Simulation summary

At the HSE06 level, Zn on Al's site next to a vacancy of N in wurtzite AlN (P63mc) (charge +1, spin 1/2, about Cs symmetry, nucleus: Al with 3 N at 1.82 to 1.83 Å, 3.53 Å from the atom with the most spin) (remark: the isotropic part lacks core polarization) shows a smallest-magnitude principal value of the ²⁷Al hyperfine tensor of -7.39 MHz, a ²⁷Al principal hyperfine constant Aii (middle in magnitude) of -7.43 MHz and a largest-magnitude principal value of the ²⁷Al hyperfine tensor of 8.55 MHz.